* AlGaIn4N6 (space group No. 8): PBEsol+D3(BJ) (remark: doubtful: it includes the strain energy of another functional's geometry) energy of mixing from Ga5AlN6 and In5AlN6 in the P31m structure -3.765 meV/atom